Simulation summary

[r²SCAN] cobaltite (CoAsS): mean Bader basin volume (Co) = 10.2 Å³, mean Bader basin volume (As) = 16.2 Å³, mean Bader basin volume (S) = 16.6 Å³
[r2SCAN+rVV10] YAg3Te3 in R-3, No. 148: elastic constant (C15) = 2.5 GPa